Computed values

According to r²SCAN, AuNbTa [#129] has a calculated E<sub>gap</sub> of 0.0 eV.
At the HSE level, Sr2CaIn2As4 [C2/m] (remark: doubtful: the cell and its end members may not have kept one structure) shows a mixing enthalpy with respect to C2/m Sr<sub>3</sub>In<sub>2</sub>As<sub>4</sub> and C2/m Ca<sub>3</sub>In<sub>2</sub>As<sub>4</sub> of -2.796 meV per atom.